Computed values

formula, symmetry, functional, density ρ [g/cm³], ΔE vs. competing phases [meV per atom], cohesive energy per atom [eV/atom]
InSnF3, Cm, r²SCAN+rVV10, 5.01, 97, 3.93
ZnGa₄Sb₄Te, R3m, DFT-r2SCAN, 5.52, 13, 2.81